4H-SiC (space group P63mc), Al on Si's site next to C on Si's site, 4H polytype, charge -1, on the Si site with 4 C at 1.88 to 1.89 Å | r2SCAN (remark: such values missed their lab check) | initial-state C 1s core-level shift ΔE$_{B}$ with respect to the perfect crystal for the atom at 3.4 Å from the defect centre: -1.01 eV | average change in silicon 2p binding energy from its perfect-crystal value for 2 atoms 3.5 Å from the defect center (initial-state approximation): -0.49 eV | average change in silicon 2p binding energy from its perfect-crystal value for 2 atoms 4.0 Å from the defect center (initial-state approximation): -0.27 eV | average change in silicon 2p binding energy from its perfect-crystal value for 2 atoms 4.1 Å from the defect center (initial-state approximation): -0.50 eV | initial-state Si 2p core-level shift ΔE$_{B}$ with respect to the perfect crystal for the atom at 4.5 Å from the defect centre: -0.30 eV